## Ga2Pt3Sr in P6/mmm, No. 191
HISS results
wavenumber of the lowest-lying optical phonon at the Brillouin zone centre (negative if imaginary): 49.57 cm⁻¹

## La4O in Pm-3m
PBEsol results
bulk modulus: 53 GPa

## Cu2TaW in P-6m2, No. 187
PBEsol results
electronic density of states near the Fermi level (within about 0.2 eV): 0.684 states/eV per atom
average Fermi velocity: 4.581 10⁵ m/s
ħω_p (directional average): 5.801 eV
unscreened plasma energy in the basal plane: 6.323 eV
c-axis Drude plasma frequency: 4.580 eV
direction-averaged resistivity scaling figure of merit (ρ0λ): 7.849 10⁻¹⁶ Ω m²

## BiSbSnSr2 in P21/m, No. 11
r²SCAN results
wavenumber of the lowest-lying optical phonon at the Brillouin zone centre (negative if imaginary): 35.45 cm⁻¹

## BBaKO3 in C2/m, No. 12
r²SCAN results
ρ_calc: 4.219 g/cm^3
average distance from each atom to its closest neighbor: 1.810 Å
unit cell dimension a: 9.839 Å
b-axis lattice constant: 5.835 Å
unit-cell parameter c: 6.600 Å
β (conventional cell): 102.2 °

## kesterite Ag2GeS4Zn in I-4, No. 82
PET-OMat-S (machine-learned potential) results
volume: 22 Å³ per atom

## ordered Ta2.5Nb0.5Rh in P-4m2, No. 115
PBEsol results
electronic density of states near the Fermi level (within about 0.2 eV): 0.546 states/eV per atom
Hill shear modulus: 111.3 GPa
E_VRH: 288.8 GPa
C11: 469.5 GPa
C12: 119.9 GPa
C13: 124.0 GPa

## Fe2LaMn2P4Y in C222, No. 21
r²SCAN results
remark: without LO-TO splitting
top zone-centre optical mode: 436 cm⁻¹

## MnPd2Pb in Fm-3m, -1.2% biaxial strain in the (001) plane
PBEsol results
remark: without LO-TO splitting
top zone-centre optical mode: 162 cm⁻¹

## BrIK in C2/m, No. 12
PET-OMAD-S (machine-learned potential) results
volume: 44 Å³ per atom

## F6FeHf in R-3m, No. 166
PBEsol results
net magnetization: 0.5 μB/atom

## ordered Ga0.25Al0.75As0.5P0.25Sb0.25 in Pm, No. 6
HSE06 results
volume: 24 Å³ per atom

## ordered Rb0.5Na0.5CdP in P4mm, No. 99
PET-MAD-S 1.6 (machine-learned potential) results
volume: 26 Å³ per atom

## Al3Ru2 in I4/mmm, No. 139, -4.5% (110) biaxial strain
r²SCAN results
ε⊥ (normal to the (110) plane): 2.660 %

## OSc2Ti in P63/mmc, No. 194
HSE06 results
electronic density of states near the Fermi level (within about 0.2 eV): 0.572 states/eV per atom

## Mg2PbSc in P4/mmm, No. 123
r²SCAN results
theoretical E_gap: 0.0 eV